Simulation summary

At the r2SCAN+rVV10 level, an unsupported (101) nanosheet comprising 6 cationic layers of t-ZrO$_{2}$ (P42/nmc) (indexed on a 3.6 × 3.6 × 5.2 Å cell, with 2 H2O taken up on each face, doped with 2 Al for Zr and 1 O vacancy per 45 Å² cell, dopants in the outermost cation layer) (remark: not checked against measurements; includes a lasting rearrangement of the host; sensitive to the arrangement of H) shows a change in the vacuum level difference across the slab relative to the undoped slab (surface closer to the dopants minus surface farther away) of 0.22 eV.